Computed values

* Pd4S(110) slab [P-421c, #114]: DFT (r2SCAN) γ_surf 1.2 J m-2
* Ta8W [I4/mmm], (301) surface: DFT-PBEsol γ_surf 2.7 J m-2
* PdAl31Bi16Sb16 [C2], (20-1) surface: r²SCAN+rVV10 γ_surf 0.8 J m-2
* AgZn2GaO4 [I-42m], (101) surface: DFT (r2SCAN) γ_surf 0.9 J m-2
* Hf5Y3N8(01-12) slab [R-3m, #166]: DFT (r2SCAN) γ_surf 1.5 J m-2
* Cd2Ni2MgTb2(010) slab [Cmmm, #65], without spin polarization: DFT (r2SCAN) γ_surf 0.9 J m-2
* Ga16Sr8S31(1-11) slab [P1, #1]: DFT (r2SCAN) γ_surf 0.5 J m-2
* Bi2Sb2S3(0001) slab [R-3m, #166]: r²SCAN+D4 γ_surf 0.1 J m-2